DFT results

Q: What does r2SCAN+D3(BJ)-ATM give for AlInZrY in P4mm, no. 99?
A: The heat of formation is -0.41 eV atom⁻¹.

Task: estimate the PBEsol result for Ga2Al3InN6 in Cm, no. 8.
Answer: heat of formation -0.92 eV atom⁻¹

Task: estimate the PBEsol result for HfBa6O8 in Fm-3m, no. 225.
Answer: heat of formation -2.89 eV atom⁻¹

Q: What does rev-vdW-DF2 give for ZnSnS2 in R3m, no. 160?
A: The heat of formation is -0.56 eV atom⁻¹.

Q: What does HSE06 give for Rh4As4SO3 in Cm, no. 8?
A: The heat of formation is -0.87 eV atom⁻¹.

Q: What does rVV10 give for Hf2SnS3Se3 in P3m1?
A: The heat of formation is -1.09 eV atom⁻¹.

Q: What does LDA give for IrB2 in Pmmn?
A: The heat of formation is -0.11 eV atom⁻¹.

Task: estimate the RPA@r2SCAN result for WVSi2C4 in P3m1, no. 156.
Answer: heat of formation 0.10 eV atom⁻¹

Task: estimate the HSE06 result for NiAlRu2 in Pmm2, no. 25 (remark: doubtful: it includes the strain energy of another functional's geometry).
Answer: heat of formation -0.23 eV atom⁻¹

Task: estimate the LAK result for Al2In2N3As in Pm, no. 6 (remark: doubtful: it includes the strain energy of another functional's geometry).
Answer: heat of formation -0.30 eV atom⁻¹

Task: estimate the LDA result for Sc3BiSbTe in C2/c.
Answer: heat of formation -1.08 eV atom⁻¹

Q: What does r2SCAN+D3(BJ) give for Cd5OSe4 in I-4m2, no. 119?
A: The heat of formation is -0.78 eV atom⁻¹.

Q: What does PBEsol give for La3AsP in C2/m?
A: The heat of formation is -1.18 eV atom⁻¹.

Task: estimate the PET-MAD-S 1.6 (machine-learned potential) result for BAl2PAs2 in I-4m2, no. 119.
Answer: heat of formation -0.32 eV atom⁻¹

Task: estimate the PBEsol result for ScZrRu2 in P4/mmm.
Answer: heat of formation -0.63 eV atom⁻¹

Q: What does WC give for SnCdK2S3Se in Cm, no. 8 (remark: doubtful: it includes the strain energy of another functional's geometry)?
A: The heat of formation is -0.84 eV atom⁻¹.

Q: What does SCAN+rVV10 give for Cs4Cu3AgPo4 in I-42m (remark: doubtful: it includes the strain energy of another functional's geometry)?
A: The heat of formation is -0.41 eV atom⁻¹.

Task: estimate the PBEsol result for SnPd2Au2Sb in R3m, no. 160.
Answer: heat of formation -0.14 eV atom⁻¹

Task: estimate the PBEsol result for BiNa2Cs in Fm-3m, no. 225.
Answer: heat of formation -0.36 eV atom⁻¹

Task: estimate the HSE06 result for ordered TiPtAgIn0.5Al0.5 in P-4m2, no. 115.
Answer: heat of formation -0.58 eV atom⁻¹

Q: What does PET-OMat-S (machine-learned potential) give for GaMo2C in C2/m, no. 12?
A: The heat of formation is -0.09 eV atom⁻¹.

Q: What does r2SCAN give for ZrScSi2Sb2 in P4mm, no. 99?
A: The heat of formation is -0.56 eV atom⁻¹.

Q: What does PBEsol give for GaAlAsSb in Pmc21?
A: The heat of formation is -0.21 eV atom⁻¹.

Q: What does r2SCAN give for CCl4 in I-42m (remark: doubtful: it includes the strain energy of another functional's geometry)?
A: The heat of formation is -0.26 eV atom⁻¹.